Simulation summary

HSE06 gives trigonal KBaCrCl₆ (space group P-31c, no. 163) a computed band gap of 4.07 eV.

r2SCAN gives YTiSbO6 (space group P-31c) a computed band gap of 3.50 eV.

r²SCAN+rVV10 predicts that C12H12CaN2O8 (space group P21/c) has a computed band gap of 3.02 eV.

r2SCAN gives rhombohedral CaPt₃ (space group R-3m, no. 166) a computed band gap of 0.00 eV.